First-principles data

We ran r²SCAN on r²SCAN+rVV10 geometries on a surface Al atom (bonded to 5 O, and to Cl of the adsorbate; 2.0 Å below the adsorbate-free surface's top heavy atom) beside the adsorbed product of the step O-H* + HfCl4 → O-HfCl3* + HCl on am-Al2O3 with a surface OH concentration of 7.2 per nm² (surface concentration Γ = 0.90 nm⁻²) (remark: one small patch, and a learned potential made the glass; the surface is metastable, as it has a lower form; the product may have lower forms) and found that its Q_Bader of Al (ground state) is 2.50 e and its net Bader charge of the core-ionized aluminum atom, core-hole charge included is 2.89 e.